Calculated properties

2H-calcium digermanide / MS2 / N(E) within ~0.2 eV of E_F: 0.103 states/eV per atom
Ca2Si3C (space group R32, rhombohedral) / WC (remark: doubtful: it includes the strain energy of another functional's geometry) / formation energy per atom: -0.2 eV/atom
ordered Ir2Ge0.5Si0.5 (space group R-3m, rhombohedral) / r2SCAN meta-GGA / formation energy per atom: -0.3 eV/atom
AuVO2 (space group R-3m) / GGA-PBE / net spin moment: 0.3 μ_B/atom
CuIn2PS2 (space group I-4m2, tetragonal) / PET-MAD-S 1.6 (machine-learned potential) (remark: without LO-TO splitting) / highest Γ-point phonon frequency: 337 1/cm
zinc metasilicate (space group Cm, monoclinic), +2% uniaxial strain parallel to [001] / GGA-PBEsol / cell parameter a: 11.84 Å / cell parameter along the b axis: 2.807 Å / c-axis length: 6.320 Å / ρ: 4.717 g/cm3 / average nearest-neighbor distance ⟨d_NN⟩: 1.738 Å / shortest center-to-vertex distance in the Si coordination polyhedron: 1.606 Å [observed: unstrained ZnSiO3 (amorphous): density 3.86 g/cm³ (glass)]
AgCo7O8 (space group R-3m) / PET-OMat-S (machine-learned potential) (remark: doubtful: it relaxed to a cell whose proportions differ from the given one's by over 8%) / incompressibility: 159 GPa
ScInBi2O6 (space group R3, rhombohedral), +4.5% shear, axes [0001] and [11-20] / r2SCAN meta-GGA / average nearest-neighbor distance ⟨d_NN⟩: 2.121 Å / shortest center-to-vertex distance in the O coordination polyhedron: 2.057 Å / maximum distance from O to its first-shell neighbors: 2.626 Å